Calculated properties

ZrOs [Pm3̄m] by vdW-DF-cx → average DOS within approximately ±0.2 eV of the Fermi level 0.207 states/eV per atom, average v_F 9.307 10⁵ m/s